Computed values

amorphous HfO2 with 6.7 OH per nm², tetrakis(dimethylamido)hafnium adsorbed on a full inhibitor layer of phenylphosphonic acid (bound by PhPO3H2 + OH* → PC6H5O3* + H* + H2O; 3.3 per nm²), 1.19 nm² cell | transition-state theory on ωB97M-V//r²SCAN+rVV10 (remark: not checked against measurements; one patch of a glass that a learned potential made; with estimated vibrations) | Arrhenius activation energy of molecular desorption (250 °C) 1.06 eV | log10 of the rate constant of molecular desorption in s⁻¹ (150 °C) 6.4 | log10 of the rate constant of molecular desorption in s⁻¹ (250 °C) 8.9 | log10 of the rate constant of molecular desorption in s⁻¹ (350 °C) 10.5